Simulation summary

DD-PBE0 on HSE06 geometries gives an oxygen divacancy (V(O)–V(O)) in monoclinic HfO2 (charge +1, spin 1/2, on the O site with 4 Hf at a mean 2.20 Å and the O site with 3 Hf at a mean 2.08 Å, about C1 symmetry, nucleus: Hf with 5 O at 2.03 to 2.23 Å, 3.43 Å from the atom with the most spin) (remark: hardly checked against measurements for such a metal; the orbital term is left out, and may be large; the isotropic part lacks core polarization) an isotropic component of the ¹⁷⁷Hf hyperfine tensor of -14.9 MHz and an axial part (A∥ − A_iso)/2 of the ¹⁷⁷Hf hyperfine tensor of 8.65 MHz.